DFT results

| Crystal | Case | Functional | Remark | Result |
|---|---|---|---|---|
| C-type yttrium oxide | chlorine atom occupying an oxygen lattice site, charge 0, spin 1/2, about C1 symmetry, nucleus: Y with 6 O at 2.24 to 2.38 Å, 3.65 Å from the atom with the most spin | r²SCAN on HSE06 geometries | hardly checked against measurements for such a metal; the orbital term is left out, and may be large; the isotropic part lacks core polarization | ⁸⁹Y Fermi contact coupling a$_{iso}$ -12.9 MHz; axial component b of the ⁸⁹Y hyperfine tensor (where A∥ = a + 2b) -2.62 MHz |
| aqueous half-reaction [PtCl(OH)$_{5}$]²⁻ + 2 H⁺ + 2 e⁻ → [PtCl(OH)$_{3}$]²⁻ + 2 H$_{2}$O | - | PBE0-D3(BJ)/SMD//B3LYP-D4 with 12 explicit outer waters | the method's mean absolute error on like measurements is 0.19 V | standard reduction potential E° versus the standard hydrogen electrode 0.89 V |
| LaF3(0001) | ligand transfer F* + SiHCl3 → Cl* + SiHFCl2, which hands Cl to a top La atom (originally bonded to 9 F), 1.33 nm² cell | r²SCAN+rVV10 | not checked against measurements; other bonds change too | reactant adsorption energy before reaction (negative means binding) -0.76 eV; energy of the separated products relative to the separated reactants -0.63 eV; ΔE from separated reactants to adsorbed products, prior to desorption -1.15 eV; E$_{des}$ of the gaseous product 0.52 eV |
| a-InGaZnO (In:Ga:Zn = 1:4:1) | O atom (bonded to 1 In, 2 Ga and 1 Zn; 3.85 Å from the defect) at interstitial H (charge +1; as a hydroxyl; nearest metals Ga at 2.4 Å, Ga at 2.4 Å, Ga at 2.7 Å, In at 3.1 Å and Ga at 3.1 Å) | r2SCAN | such values missed their lab check; a learned potential made the glass | ¹⁷O C_Q 1.94 MHz; η (EFG) 0.59 |